Fr4OCl2 (I4/mmm), (100) facet, 14.5 Å film / r2SCAN / electron affinity (EA) 1.38 eV
In3P2As (Pmn21), (100) surface, 4.2 Å film / TASK / electron affinity (EA) 2.87 eV
K2Pd2CoS4 (Fmmm), (110) facet, 7.9 Å film / HSE06 (remark: doubtful) / electron affinity (EA) 4.47 eV
MgPb4S2Se3 (R3m), (11-20) facet, 4.2 Å film / HISS+SOC (remark: doubtful: the cells may differ in a second way, such as a distortion that only some of them made, so their differences needn't come from the stated change) / electron affinity (EA) 3.27 eV
InAlAsSb (Pmn21), (100) facet, 6.5 Å film / SG4 / electron affinity (EA) 4.22 eV
LiLuTe2 (R-3m), (11-20) facet, 18.9 Å film / r2SCAN / electron affinity (EA) 3.61 eV
La4N2O3 (C2/m), (010) facet, 5.5 Å film / HSE06 / electron affinity (EA) 1.68 eV
TlTaSe3 (Pnma), (010) facet, 5.4 Å film / r2SCAN / electron affinity (EA) 4.87 eV
SnZrBr6 (R-3), (11-20) facet, 10.2 Å film / r2SCAN / electron affinity (EA) 4.56 eV
MgSc2SnO6 (P-3m1), (10-10) surface, 11.6 Å film / HSEsol / electron affinity (EA) 3.44 eV
CsICl6 (R-3m), (11-20) surface, 15.0 Å film / PBEsol / electron affinity (EA) 5.08 eV
RbVBr3 (P63/mmc), (10-10) facet, 12.7 Å film / PBEsol / electron affinity (EA) 2.42 eV
TeSe (P212121), (001) facet, 16.8 Å film / HSE12s (remark: doubtful: this k-mesh is coarse for a metal) / electron affinity (EA) 4.09 eV
CrSeI (P21/m), two-dimensional (2D) nanosheet, 1 layer / HSE12s / electron affinity (EA) 4.36 eV
K2CdGeSe4 (I-42m), (001) surface, 16.9 Å film / HSE06 / electron affinity (EA) 5.13 eV
SnGeSTe (Pm), two-dimensional (2D) nanosheet, 1 layer / rVV10 (remark: doubtful) / electron affinity (EA) 4.34 eV